Task: estimate the RPBE result for ordered As-for-Si substitution (1 per 32 Si sites) in silicon (#227) (neutral Si31As cell of symmetry I-43m).
Answer: lattice constant a$_{avg}$ expressed for the parent unit cell 5.499 angstrom

Task: estimate the PBEsol result for ordered S-for-N substitution (1 per 8 N sites) in aluminum nitride (#186) (wurtzite structure, neutral Al8N7S cell of symmetry P3m1).
Answer: lattice constant a$_{avg}$ expressed for the parent unit cell 3.192 angstrom and mean cell parameter c, normalised to the host cell 5.172 angstrom

Task: estimate the r2SCAN result for ordered Ge-for-Ga substitution (1 per 8 Ga sites) in gallium arsenide (#216) (neutral Ga7GeAs8 cell of symmetry F-43m).
Answer: lattice constant a$_{avg}$ expressed for the parent unit cell 5.705 angstrom and volume change per Ge atom relative to the pure host 6.9 Å³

Task: estimate the r2SCAN result for an ordered alloy with Ga on 1 of 4 In sites in InP (F-43m) (neutral In3GaP4 cell of symmetry P-43m).
Answer: lattice constant a$_{avg}$ expressed for the parent unit cell 5.792 angstrom and volume change per Ga atom relative to the pure host -11.7 Å³

Q: What does PBEsol give for ordered B-for-Ge substitution (1 per 16 Ge sites) in germanium (#227) (neutral Ge15B cell of symmetry F-43m)?
A: The lattice constant a$_{avg}$ expressed for the parent unit cell is 5.558 angstrom.

Q: What does RPBE give for an ordered alloy with Al on 1 of 8 Ga sites in GaN (P63mc) (wurtzite structure, neutral Ga7AlN8 cell of symmetry P3m1)?
A: The lattice constant a$_{avg}$ expressed for the parent unit cell is 3.232 angstrom and the mean cell parameter c, normalised to the host cell is 5.258 angstrom.

Task: estimate the RPBE result for ordered Ga-for-C substitution (1 per 16 C sites) in carbon (#227) (neutral C15Ga cell of symmetry F-43m).
Answer: lattice constant a$_{avg}$ expressed for the parent unit cell 3.744 angstrom